r2SCAN meta-GGA predicts that neutral V_N (site 3 of 4) in In3AlN4 (Pmn21) (supercell of 32 atoms) has an average outward displacement of the defect's nearest neighbors of -0.089 Å and a displacement d_max of the most displaced host atom of 0.099 Å.
r2SCAN meta-GGA predicts that a neutral La vacancy (14-fold site) in La9In3C2 (P-3m1) (28-atom cell) has an average outward displacement of the defect's nearest neighbors of 0.137 Å and a displacement d_max of the most displaced host atom of 0.394 Å.
r2SCAN meta-GGA predicts that neutral V_Mn (next to 11 Mn and 1 Si) in Mn8Si (I4/mmm) (supercell of 27 atoms) (remark: doubtful) has an average outward displacement of the defect's nearest neighbors of -0.030 Å and a displacement d_max of the most displaced host atom of 0.175 Å.
r2SCAN meta-GGA gives a neutral O vacancy (next to 1 In, 1 Ir and 1 Sc) in Sc2IrInO8 (Cmmm) (24-atom cell) an average outward displacement of the defect's nearest neighbors of 0.212 Å and a displacement d_max of the most displaced host atom of 0.295 Å.
r2SCAN meta-GGA predicts that neutral Ga_Y in Y3RhGa3Si2 (P31m) (supercell of 27 atoms) has an average outward displacement of the defect's nearest neighbors of -0.034 Å and a displacement d_max of the most displaced host atom of 0.197 Å.
r2SCAN meta-GGA predicts that neutral V_Ga (next to 6 Ga, 4 Hf and 2 Mo) in Hf2MoGa5 (I4/mmm) (supercell of 32 atoms) has an average outward displacement of the defect's nearest neighbors of -0.051 Å and a displacement d_max of the most displaced host atom of 0.132 Å.
r2SCAN meta-GGA predicts that neutral V_Al (next to 4 Pt) in Pt2CuAl3 (P-4m2) (supercell of 24 atoms) has an average outward displacement of the defect's nearest neighbors of 0.018 Å and a displacement d_max of the most displaced host atom of 0.045 Å.
r2SCAN meta-GGA predicts that a neutral Se vacancy (site 2 of 5) in Pb7SSe5Te (Cm) (42-atom cell) has an average outward displacement of the defect's nearest neighbors of -0.128 Å and a displacement d_max of the most displaced host atom of 0.353 Å.
r2SCAN+D3(BJ) gives neutral V_Se (site 3 of 4) in Hf3PtS4Se4 (Cm) (supercell of 24 atoms) an average outward displacement of the defect's nearest neighbors of 0.213 Å and a displacement d_max of the most displaced host atom of 0.480 Å.
r2SCAN meta-GGA gives neutral V_La in CaLaAgSi3 (Fmmm) (supercell of 24 atoms) an average outward displacement of the defect's nearest neighbors of -0.012 Å and a displacement d_max of the most displaced host atom of 0.068 Å.
r2SCAN meta-GGA gives neutral Ta_In in Ta3In (Pm-3n) (supercell of 32 atoms) an average outward displacement of the defect's nearest neighbors of -0.043 Å and a displacement d_max of the most displaced host atom of 0.045 Å.
r2SCAN meta-GGA gives neutral V_Sr in Sr2ZnGa3Al4 (P-4m2) (supercell of 40 atoms) an average outward displacement of the defect's nearest neighbors of -0.036 Å and a displacement d_max of the most displaced host atom of 0.112 Å.
r2SCAN meta-GGA predicts that a neutral Ag vacancy in RhAg2In (P4/mmm) (32-atom cell) has an average outward displacement of the defect's nearest neighbors of -0.049 Å and a displacement d_max of the most displaced host atom of 0.126 Å.
r2SCAN meta-GGA gives neutral V_Co in WCoNi2 (I-4m2) (supercell of 32 atoms) an average outward displacement of the defect's nearest neighbors of -0.022 Å and a displacement d_max of the most displaced host atom of 0.053 Å.
r2SCAN meta-GGA gives neutral Mg_La (site 5 of 5) in MgLa14Bi (P4/mmm) (supercell of 32 atoms) an average outward displacement of the defect's nearest neighbors of -0.042 Å.
r2SCAN meta-GGA predicts that neutral V_Pb in LiNbO3-type ZnPbO3 (supercell of 40 atoms) has an average outward displacement of the defect's nearest neighbors of 0.193 Å and a displacement d_max of the most displaced host atom of 0.285 Å.
r2SCAN meta-GGA predicts that neutral Li_In in beta-NaFeO2-type LiInS2 (supercell of 32 atoms) has an average outward displacement of the defect's nearest neighbors of -0.069 Å and a displacement d_max of the most displaced host atom of 0.299 Å.
r2SCAN meta-GGA predicts that neutral V_Cu in Sr3Rh7Cu2 (C2/m) (supercell of 36 atoms) has an average outward displacement of the defect's nearest neighbors of -0.011 Å and a displacement d_max of the most displaced host atom of 0.107 Å.
r2SCAN+D3(BJ) gives neutral V_Bi (site 2 of 3) in Bi3SbSeTe5 (Cm) (supercell of 30 atoms) an average outward displacement of the defect's nearest neighbors of -0.037 Å and a displacement d_max of the most displaced host atom of 0.285 Å.
r2SCAN meta-GGA predicts that a neutral Ag vacancy (site 1 of 3) in Ba2Ag4Zn3Ga (P-4m2) (30-atom cell) has an average outward displacement of the defect's nearest neighbors of 0.011 Å and a displacement d_max of the most displaced host atom of 0.178 Å.
r2SCAN meta-GGA predicts that neutral V_Si (site 6 of 6) in Sn3Si11 (I-4m2) (supercell of 28 atoms) has an average outward displacement of the defect's nearest neighbors of -0.144 Å and a displacement d_max of the most displaced host atom of 1.002 Å.
r2SCAN meta-GGA predicts that neutral V_Zr (next to 4 C and 2 N) in ZrNbCN (Pmm2) (supercell of 32 atoms) has an average outward displacement of the defect's nearest neighbors of 0.047 Å and a displacement d_max of the most displaced host atom of 0.169 Å.
r2SCAN+D3(BJ) predicts that neutral Te_Pt (site 4 of 4) in Pt2Se3Te (P3m1) (supercell of 36 atoms) has an average outward displacement of the defect's nearest neighbors of 0.237 Å and a displacement d_max of the most displaced host atom of 0.260 Å.
DFT (PBEsol) gives neutral V_Hf (14-fold site) in Hf4FeZn3 (P4/mmm) (supercell of 32 atoms) an average outward displacement of the defect's nearest neighbors of -0.085 Å and a displacement d_max of the most displaced host atom of 0.601 Å.